DFT results

CoNi2Cu3Al6 [Pm], +4.5% (001) biaxial strain; BLYP; density of states within about 0.4 eV of the Fermi level: 0.347 states/eV per atom; largest spin moment on one atom: 0.021 μB
Mn4Pd4Pt5 [I4/m]; vdW-DF; density of states within about 0.4 eV of the Fermi level: 0.813 states/eV per atom; spin polarisation near the Fermi level: 26.87 %; largest spin moment on one atom: 3.743 μB
Ni3Ag6Sn2Bi [P3m1], at the lattice parameters of Ni3Cu6Sn2Bi; WC; density of states within about 0.4 eV of the Fermi level: 0.361 states/eV per atom
CoAgAu5 [R3m], spins alternating (0001) planes; PBEsol; density of states within about 0.4 eV of the Fermi level: 0.575 states/eV per atom; largest spin moment on one atom: 1.866 μB